1. monoclinic CoNiO4 [P2/m], 2D form, N = 2 layers: PBE+D3(BJ) workfunction 7.67 eV
2. (110)-oriented tetragonal Ti4CN3 surface [P4/mmm], 8.5 Å thick film: DFT (LDA) workfunction 3.44 eV
3. (001)-oriented orthorhombic Hf3CN2 surface [Immm], 19.3 Å thick film: DFT (r2SCAN) workfunction 2.72 eV
4. Hf2ZrTi2N5 [I4/mmm], (110) surface, 8.8 Å film: PW91 workfunction 2.01 eV
5. (001)-oriented tetragonal HfNbO4 surface [I41/a], 7.8 Å thick film: DFT (r2SCAN) workfunction 3.57 eV
6. ScN, (001) film, about 11 Å thick, with Y for the outermost Sc: DFT (LDA) workfunction 2.78 eV
7. (0001)-oriented D019 Mg3Sn surface, 13.0 Å thick film: DFT (PBEsol) workfunction 3.65 eV
8. Si2CGe [R3m], (11-20) surface, 8.4 Å film: revPBE workfunction 4.21 eV
9. (001)-oriented tetragonal Nb2VCN2 surface [I4/mmm], 6.7 Å thick film: DFT (PBE) workfunction 3.01 eV
10. AgIn2 [P-3m1], (10-11) surface, 13.4 Å film: DFT (PBE) workfunction 3.95 eV
11. (001)-oriented rock-salt niobium carbide surface, 13.4 Å thick film: DFT (PBEsol) workfunction 3.83 eV; vs experimental value: NbC (Fm-3m): work function 3.8 eV
12. (001)-oriented palladium surface, 13.7 Å thick film: r2SCAN+SOC workfunction 5.09 eV; vs experimental value: Pd (fcc, Fm-3m): work function 5.12 eV
13. (001)-oriented δ′-dititanium nitride surface [I41/amd], 11.0 Å thick film: DFT (PBEsol) workfunction 3.60 eV
14. (11-20)-oriented rhombohedral ordered InP0.5Sb0.5 surface [R-3m], 4.0 Å thick film: PBE+D4 workfunction 4.73 eV
15. (0001)-oriented trigonal RhPd2 surface [P-3m1], 20.2 Å thick film: DFT (PBE) workfunction 5.08 eV
16. (0001)-oriented A7 antimony surface, 14.7 Å thick film: DFT (LDA) workfunction 4.36 eV; vs experimental value: Sb (R-3m): work function 4.55 eV (polycrystal, preferred literature value)